tetragonal EuMg2H6 (No. 123) by r²SCAN → largest atomic spin magnetic moment 6.780 μ_B
monoclinic NaBaTa2O6 (No. 12), C_O defect (site 2 of 2), 1-in-18 replacement by r²SCAN → lattice parameter a 8.027 Å, unit cell dimension b 8.145 Å, unit cell dimension c 4.024 Å, mean distance between the dopant and its 2 nearest neighbours 1.981 Å, change in average atomic volume 0.974 %
trigonal Zr2TiNb3N6 (No. 156), Ti_Nb⁰ defect (site 2 of 3), pure-element reservoirs, 48-atom supercell by HSE06 (remark: doubtful: it includes the strain energy of another functional's geometry) → E_form -0.63 eV
Ba2RhNi2 (R-3m), (10-10) surface, 3.7 Å film by r²SCAN (remark: doubtful: a label or description may not fit the structure that was computed) → surface energy per unit area 0.69 J m⁻²
monoclinic Sr3Ga2As4 (No. 15), V_Ga⁰ defect, pure-element reservoirs, 36-atom supercell by r2SCAN+D3(BJ) (remark: doubtful: it includes the strain energy of another functional's geometry) → E_form 3.22 eV
orthorhombic caesium calcium bromide (No. 63) by PET-MAD-S 1.6+D3(BJ) (machine-learned potential) → V/N 35.1 Å3/atom
orthorhombic W3RhB3 (No. 63), V_W⁰ defect (4-fold site), simulation box of 42 atoms by PBEsol → N(E) within ~0.4 eV of EF 0.407 states/eV per atom
monoclinic Ti2VSn2S10 (No. 12), nanosheet, thickness of 2 layers by HSE06+D3(BJ) (remark: doubtful: this k-mesh is coarse for a metal) → electron affinity χ 5.94 eV
trigonal BaBi2O6 (No. 162) by MACE-MPA-0 (machine-learned potential) → E_form -1.53 eV per atom
hexagonal Mg3Hf3Zr(0001) slab (No. 176), t_film = 12.3 Å by r²SCAN → average nearest-neighbor distance 3.035 Å, distance between the top and bottom atomic planes of the slab 10.22 Å, min. internuclear distance 2.967 Å
Zr2RuPt3Si4 (P-4m2) by HSE03 → N(E) within ~0.4 eV of EF 0.278 states/eV per atom
orthorhombic BaCu2Al(010) slab (No. 59), t_film = 13.9 Å by r2SCAN+D4 (remark: doubtful: it includes the strain energy of another functional's geometry) → surface energy per unit area 1.04 J m⁻²